First-principles data

Calculations on Al(C2H5)3Cl on Al-terminated Al3Ti(110) with rev-vdW-DF2 yield a Bader net charge Q_ads of -0.91 e, an adsorbate-induced work function change, one adsorbate per 1.4 nm² of 0.30 eV and an upper end of the adsorbate's harmonic vibrational spectrum of 2999 cm⁻¹.
With ωB97X-D3(BJ), we obtain for the gas-phase abstraction MoBr4 + SiH3 → MoBr3 + SiH3Br a change in entropy from reactants to products at 298 K and 1 bar of 13.3 J/(mol K) and a ΔZPVE from reactants to products of 9.3 kJ mol⁻¹.
With r²SCAN+rVV10, we obtain for perovskite SrTiO3 with 1 Sr replaced by La and 1 Ti by Al in a supercell of 4 formula units (most energetically favorable configuration examined, (110) film with +2% biaxial misfit strain, symmetry P1) (remark: not checked against measurements; for one orientation of the dopants) a mean distance between strontium and its coordinating neighbours of 2.733 Å, a shortest nearest-neighbour bond length at Sr sites of 2.602 Å, an effective coordination number (ECoN) of Sr of 11.2, a maximum atomic displacement of Sr relative to its ideal position of 0.08 Å, a mean distance between lanthanum and its coordinating neighbours of 2.683 Å and a shortest nearest-neighbour bond length at La sites of 2.578 Å.
With GGA-PBEsol, we obtain for Se on As's site in zinc-blende InAs (F-43m) (charge +1) (remark: the host's gap nearly or wholly closes in this functional) an isotropic on-site force constant of Se of 5.9 eV/Å².
Calculations on a H interstitial in wurtzite BeO (P63mc, No. 186) (charge -1, atom: O with 4 Be at 1.58 to 1.68 Å, 2.0 Å from the defect) with PBEsol ΔSCF on r²SCAN geometries (remark: such values missed their lab check) yield an O 1s XPS chemical shift relative to the defect-free host of -1.12 eV.
With LAK on r²SCAN geometries, we obtain for an O atom (bonded to 2 Ga and 1 Zn; 3.71 Å from the defect) at interstitial H (charge +1; as a hydroxyl; nearest metals Ga at 2.3 Å, Zn at 2.4 Å, Ga at 2.5 Å, Zn at 2.7 Å and Ga at 2.9 Å) in amorphous In-Ga-Zn oxide (In:Ga:Zn = 1:2:1) (remark: such values missed their lab check; a learned potential made the glass) a ¹⁷O QCC (C_Q) of 4.92 MHz.
Calculations on Ga(CH3)3 + Si2H6 → GaH(CH3)2 + CH3SiH2SiH3 (gas-phase ligand exchange) with CCSD(T)//ωB97X-D3(BJ) (remark: not checked against measurements) yield a heat of reaction ΔH at 298 K of -2.0 kJ mol⁻¹.
With harmonic transition-state theory on rev-vdW-DF2, we obtain for the dissociation of CH2NH* into CH2* and NH* on Mo/N-terminated β-Mo2N(001) (remark: this method missed its lab check on barriers) a log10 k_f(200 °C) in s⁻¹ of -3.3, a log10 k_f(300 °C) in s⁻¹ of -0.4, a log10 k_f(400 °C) in s⁻¹ of 1.7, a log10 of the reverse rate coefficient in s⁻¹ per surface site at 300 °C, for unit coverages of the reacting species of -4.7 and a log10 of the probability of reaction per surface impingement from the gas at 300 °C of 0.0.